Crystal	Method	Remark	Result
Tl(0001) coating on YF3(010) (β-YF3 type)	r²SCAN+rVV10	this method failed a lab check: a work of adhesion's change between two substrates	separation work 0.27 J/m²; effective work of adhesion min(W_sep, 2γ_metal) 0.27 J/m²; contact angle (CA) 115 deg
Ag(111) coating on SrMoO4(112) (scheelite type)	r²SCAN+rVV10	this method failed a lab check: a work of adhesion's change between two substrates	separation work 0.58 J/m²; effective work of adhesion min(W_sep, 2γ_metal) 0.58 J/m²; contact angle (CA) 122 deg
CrI3(0001) [R-3] covered by CoPt(101) [P4/mmm]	r²SCAN+rVV10	this method failed a lab check: work of separation	ideal work of separation (W_sep) 0.75 J/m²
Im-3m Li(110) on R-3m MgAl2Se4(0001)	r²SCAN+rVV10	this method failed a lab check: work of separation	ideal work of separation (W_sep) 0.28 J/m²